Computed values

## non-crystalline HfO2 with 6.7 surface OH groups per square nanometer, reaction O-H* + HfCl4 → O-HfCl3* + HCl at a full inhibitor layer of methanethiol (bound by MeSH + OH* → CH3S* + H2O; 3.3 per nm²), less one molecule per cell,, 1.19 nm² supercell
rev-vdW-DF2//r2SCAN+rVV10 results
remark: not checked against measurements; one patch of a glass that a learned potential made
reaction energy to the fully separated products, referenced to the separated reactants: -0.35 eV

## TiN(111), with a full layer of F in the places of the next N, reaction F* + Hf(NEtMe)4 → NEtMe* + HfF(NEtMe)3 (Hf(NEtMe)4 = tetrakis(ethylmethylamido)hafnium), 0.93 nm² cell
RPBE//r2SCAN+rVV10 results
remark: not checked against measurements
ΔE_rxn (separated reactants → adsorbed products): 2.00 eV
reaction energy to the fully separated products, referenced to the separated reactants: 1.15 eV
desorption energy E_des of the gas-phase product: -0.84 eV

## non-crystalline SiO2 with 4.1 surface OH groups per square nanometer, reaction [C7H5O2]* + HfCl4 → Cl* + [C7H5O2]HfCl3 at a full inhibitor layer of benzoic acid (bound by PhCOOH + OH* → C7H5O2* + H2O; 3.4 per nm²), 1.45 nm² supercell
r2SCAN+rVV10 results
remark: not checked against measurements; one patch of a glass that a learned potential made; the slab has a lower form
ΔE_rxn (separated reactants → adsorbed products): -0.42 eV
reaction energy to the fully separated products, referenced to the separated reactants: 0.30 eV

## bare W(110), reaction [C6H6N]* + TaCl5 → Cl* + [C6H6N]TaCl4* at a full inhibitor layer of aniline (bound by aniline → C6H6N* + ½ H2; 2.7 per nm²), 1.48 nm² cell
rev-vdW-DF2//r2SCAN+rVV10 results
remark: not checked against measurements
ΔE_rxn (separated reactants → adsorbed products): -1.11 eV

## wurtzite-phase ZnO(0001) hydroxylated to a coverage of 5.6 bridge-bonded OH per nm², reaction O-H* + MoCl5 → O-MoCl4* + HCl, 1.08 nm² supercell
HSE06-D3(BJ)//r2SCAN+rVV10 results
remark: not checked against measurements; the polar slab has an unscreened field
ΔE_rxn (separated reactants → adsorbed products): -3.58 eV
reaction energy to the fully separated products, referenced to the separated reactants: -3.23 eV
desorption energy E_des of the gas-phase product: 0.34 eV

## Si0.5Ge0.5(100)-(2×1) with the dangling bond of each dimer atom saturated by one H, reaction Si-H* + MoCl5 → Si-MoCl4* + HCl, 1.22 nm² supercell
HSE06-D3(BJ)//r2SCAN+rVV10 with a CCSD(T) cluster correction results
remark: not checked against measurements; one random arrangement of the alloy
ΔE_rxn (separated reactants → adsorbed products): -1.09 eV

## amorphous MoO3 with 4.1 OH per nm² (a model of molybdenum's native oxide), reaction MoCl5 → MoCl4* + Cl* at a full inhibitor layer of butylphosphonic acid (bound by BuPO3H2 + OH* → PC4H10O3* + H2O; 3.4 per nm²), less one molecule per cell,, 1.46 nm² cell
rev-vdW-DF2//r2SCAN+rVV10 results
remark: not checked against measurements; a product has no bond to the surface, and might desorb; a surface atom is drawn up, over an unknown barrier; its electronic state is in doubt; may be too low, as electrons probably enter the slab's coarsely sampled conduction band; one patch of a glass that a learned potential made; the reference layer relaxed to a lower form
ΔE_rxn (separated reactants → adsorbed products): -0.55 eV

## β-Si3N4(0001) surface terminated with 6.0 Si-H and 6.0 NH groups per nm², reaction Ru(dmbd)(CO)3 → Ru(dmbd)(CO)2* + CO (Ru(dmbd)(CO)3 = tricarbonyl(2,3-dimethylbutadiene)ruthenium), 1.50 nm² supercell
r2SCAN+rVV10 results
remark: not checked against measurements
ΔE_rxn (separated reactants → adsorbed products): 1.35 eV
reaction energy to the fully separated products, referenced to the separated reactants: 1.51 eV
desorption energy E_des of the gas-phase product: 0.16 eV

## Cu (111), bare, reaction Mo(C6H6)2 → Mo(C6H6)* + C6H6*, 0.88 nm² supercell
RPBE//r2SCAN+rVV10 results
remark: not checked against measurements; a structure isn't fully relaxed
ΔE_rxn (separated reactants → adsorbed products): 0.33 eV

## (2×1)-reconstructed Si(100) with each dimer capped by one OH and one H (OH groups all on the same side of the row), reaction Si-H* + RuCp2 → Si-Ru(C5H5)* + CpH (with further changes of bonds; RuCp2 = bis(cyclopentadienyl)ruthenium), 1.18 nm² supercell
HSE06-D3(BJ)//r2SCAN+rVV10 with a ωB97M-V cluster correction results
remark: not checked against measurements; the gaseous product is hardly bound there
ΔE_rxn (separated reactants → adsorbed products): 1.70 eV

## native oxide of Co metal (wurtzite CoO(0001) model, 5.7 bridging OH groups per nm²), reaction C4H9O3P* + H* + H2O → BuPO3H2 + OH* at a full inhibitor layer of butylphosphonic acid (bound by BuPO3H2 → PC4H10O3* + H*; 2.8 per nm²), 1.40 nm² supercell
optB88-vdW//r2SCAN+rVV10 results
remark: r2SCAN+rVV10 missed its lab check on layers' densities and losses; other bonds change too; this method nearly closes the oxide's gap
reaction energy to the fully separated products, referenced to the separated reactants: 1.79 eV

## Ru (0001), bare, reaction [C6H6N]* + HfCp2Me2 → Me* + [C6H6N]Hf(C5H5)2Me* (HfCp2Me2 = bis(cyclopentadienyl)dimethylhafnium) at a full inhibitor layer of aniline (bound by aniline → C6H6N* + ½ H2; 1.9 per nm²), less one molecule per cell,, 1.57 nm² supercell
optB88-vdW//r2SCAN+rVV10 results
remark: not checked against measurements
ΔE_rxn (separated reactants → adsorbed products): -1.62 eV

## Pt (111), bare, reaction C4H7O* → C3H7* + CO* at a full inhibitor layer of butanal (bound by butanal → C4H7O* + ½ H2; 5.4 per nm²), 1.67 nm² supercell
optB88-vdW//r2SCAN+rVV10 results
remark: r2SCAN+rVV10 missed its lab check on layers' densities and losses; other bonds change too; the products may lie far above their lowest places; the reference surface relaxed to a lower form
energy of reaction to the adsorbed products: 0.16 eV